Crystal & Symmetry & Functional & Result \\
\hline
GaPdIrHf & F4̄3m, cubic & r²SCAN & wavelength of the dip in reflectivity 680 nm; R at the reflectance dip 30 % \\
BeCdTe₂ & I4̄2d, tetragonal & r2SCAN+rVV10 & stiffness matrix element C11 76.0 GPa; stiffness matrix element C12 40.7 GPa; stiffness matrix element C13 39.9 GPa; stiffness matrix element C33 66.1 GPa; stiffness matrix element C44 31.8 GPa; stiffness matrix element C66 32.3 GPa \\
MgSc₃N & C2/m, monoclinic & r²SCAN & average Sc Bader charge 0.86 e; average Mg Bader charge -0.47 e; average N Bader charge -2.12 e \\
Cr₂MnK₂Te₆ & C2/m, monoclinic & r2SCAN+rVV10 & magnetization 0.31 T; degree of spin polarisation at the Fermi energy 97 % \\
Rb2AgU3Se8 & Cm & r2SCAN+rVV10 & theoretical E_g (with SOC) 0.00 eV \\
ZrSc₂YN₄ & R3m, rhombohedral & r²SCAN & shear modulus of elasticity 158 GPa; Young's modulus 380 GPa; Poisson's ratio ν 0.20; ρ 5.50 g/cc; inverse volume compressibility 211 GPa; elastic anisotropy index Aᵁ 0.00 \\
HfLiKCl₆ & P3̄1c, trigonal & r2SCAN+rVV10 & highest-frequency Cl NQR line 6.20 MHz \\
C₉H₇N₃OS & P1̄, triclinic & r2SCAN+rVV10 & K_0 13 GPa \\